Calculated properties

| Compound | Space group | Case | Functional | Remark | Result |
|---|---|---|---|---|---|
| Pd7Mn | Fm-3m | - | DFT (r2SCAN) | - | heat of formation -0.20 eV per atom |
| ordered Sr0.25Ca0.75O | Cmmm | - | DFT (r2SCAN) | - | crystallographic density Dx 3.86 g/cm³; signed distance to the hull of all other phases (positive above) 29 meV/atom; cohesive energy Ec 5.55 eV per atom |
| Sc3Tm2S6 | C2/m | - | phonons alone in r2SCAN, at 300 K | - | electron MFP at 300 K (r²SCAN, incl. SOC correction if any) 6.0 nm; resistivity due to phonon scattering at 300 K, calculated with the r2SCAN functional and any correction for spin-orbit interaction 27.79 micro-ohm cm |
| MnAc2O5 | Pnma | temperature: 500 | DFT (r2SCAN) | without scattering by spins | highest principal lattice thermal conductivity (LTC) at 500 K from an r2SCAN phonon BTE calculation 1.82 W m⁻¹ K⁻¹; direction-averaged phonon thermal conductivity of the isotopically pure crystal at 500 K from the Boltzmann transport equation with r2SCAN 1.36 W m⁻¹ K⁻¹; r2SCAN phonon thermal conductivity in the a direction at 500 K from Boltzmann transport theory 1.24 W m⁻¹ K⁻¹; κL along b at 500 K (r2SCAN, phonon BTE) 1.82 W m⁻¹ K⁻¹; phonon thermal conductivity along the c axis at 500 K from r2SCAN Boltzmann transport calculations 1.00 W m⁻¹ K⁻¹ |
| Ti3SiN4 | Pm-3m | - | hybrid DFT (HSE06) | - | heat of formation -1.16 eV per atom |
| Mg2Ge2AsP3 | C2 | - | DFT (r2SCAN) | - | G 34 GPa; tensile modulus 87 GPa |
| Hf4O | Cmce | - | r2SCAN, intrinsic part, bands filled at 300 K | - | r2SCAN spin Hall conductivity with spin polarization parallel to the spin current 214 ħ/e S/cm; σSH (r2SCAN) -140 ħ/e S/cm |
| Ga3Sr3SbSi2O14 | P321 | - | G₀W₀@r2SCAN (with r2SCAN's spin-orbit coupling added) | - | calculated direct bandgap Eg,dir (G0W0 with SOC) 6.63 eV; calculated Eg,dir − Eg (G0W0+SOC) 0.09 eV |
| SnZrSm | P4/nmm | - | DFT (r2SCAN) | 4f moments left out | maximum on-site magnetic moment 0.53 μ_B; magnetic polarization J 0.05 T; unsigned degree of spin polarisation at EF 39 %; FM stabilisation energy against the most favourable competing order -5 meV per magnetic atom |
| Rb2BaNb2O7 | C2/m | - | DFT (r2SCAN) | - | heat of formation -2.86 eV per atom |
| Co4Zr3Ge2Si2 | Immm | - | Meep, on r2SCAN | - | image contrast of the mask's dense lines 95.3 %; mask's best-focus shift between two pitches 5.7 nm |
| GaPd5P | P4/mmm | - | DFT (PBEsol) | - | G 74 GPa; tensile modulus 196 GPa |
| TiMnMg4O8 | P2/m | - | harmonic phonons in HSE06 (as a correction to r2SCAN's, with PBEsol+U's Born charges) | - | HSE06 hybrid-functional frequency of the top Gamma-point mode excluding the LO shift 868 cm^-1; HSE06 imaginary soft-mode frequency (most negative value, 0 if none) -274 cm^-1; HSE06 frequency of the softest zone-centre optic mode (negative when imaginary) -273 cm^-1; lowest phonon frequency at cell-doubling wavevectors (HSE06, negative if imaginary) -274 cm^-1; highest phonon frequency calculated with HSE06 875 cm^-1 |
| Si2(CN2)N2 | Aea2 | - | DFT (r2SCAN) | - | optical dielectric constant calculated with r2SCAN 3.34 |
| AlDyCO | P6_3mc | gap: own, wavelength: 589, thickness: 500 | r2SCAN with independent particles and r2SCAN+rVV10's gap, at long wavelengths | - | static refractive index in the independent-particle approximation 2.65; independent-particle birefringence Δn in the long-wavelength limit 0.247 |
| Mn5Co6Al | Cmmm | - | phonons alone in PBEsol, with the spins held in order, at 300 K | - | electron-phonon resistivity ρe-ph at T = 300 K 28.52 micro-ohm cm |
| InSb4Te7 | P-3m1 | - | linear response in PBEsol | - | λe-ph 0.60 |
| Sc5GeSe5 | C2/m | - | DFT (r2SCAN) | - | 633 nm reflectivity contrast between light polarizations 4 points; imaginary part of the interband dielectric function averaged over 800–2500 nm 3.6; mean absorption cross section per unit volume of a small sphere in water at wavelengths from 700 to 1350 nm 4.8 μm² per μm³; mean absorption cross section per unit volume of a small sphere in water at wavelengths from 400 to 700 nm 11.2 μm² per μm³ |
| Sn3Ba2O8 | C2/m | (110) surface plane | DFT (r2SCAN) | - | E_surf 0.86 J/m2 |
| ordered YSe0.75S0.25 | I4/mmm | - | DFT (r2SCAN) | - | heat of formation -2.06 eV per atom |
| Zn8Ni4La | I4/mmm | - | DFT (r2SCAN) | - | ħω_p (r²SCAN) 4.63 eV; r2SCAN resistivity of a square wire of width 8 nm at 300 K 31.8 micro-ohm cm; Ziman resistivity ρe-ph at T = 77 K 4.82 micro-ohm cm; Drude relaxation time at 300 K (r2SCAN) 8.6 fs; phonon-limited temperature coefficient of resistivity α (r2SCAN, 300 K) 0.353 % per K; ρ_max/ρ_min over crystal directions in r2SCAN 2.34 |
| Tb4C2N | C2/m | - | DFT (r2SCAN) | 4f moments left out; the magnetic order is undecided | net magnetization 0.14 μB per atom |
| Y3Ge3Si2 | P-62m | - | r2SCAN, for the best-conducting or the mean polarisation | above a zero of ε1 at 0.93 eV that is too damped to count | lowest plasmon energy (best-conducting or mean polarization) 15.72 eV |
| brannerite-type CuV2O6 | C2/m | - | r2SCAN+U, with HSE06's ε∞ | - | maximum zone-center phonon frequency with LO-TO splitting 986 cm^-1 |